Calculated properties

According to MACE-MPA-0 (machine-learned potential), RuNiAl2 in Pmn21 (remark: doubtful: it relaxed to a cell whose proportions differ from the given one's by over 8%) has a Voigt–Reuss–Hill shear modulus of 22.51 GPa, a VRH-averaged elastic modulus E of 63.85 GPa, a Voigt-Reuss-Hill Poisson ratio ν_VRH of 0.418, a polycrystalline longitudinal sound velocity of 5.051 km/s, an isotropic aggregate VS of 1.895 km/s and a Debye temperature derived from elastic moduli of 264.7 K.